r2SCAN+rVV10 gives BCl3 adsorbed on Si(100)-p(2×2) (bare surface, buckled dimers) (supercell area of 1.18 nm²) a shortest adsorbate–surface B–Si distance (B of the adsorbate, Si of the surface) of 2.09 Å and a maximum B-Cl bond elongation upon adsorption of 8 %.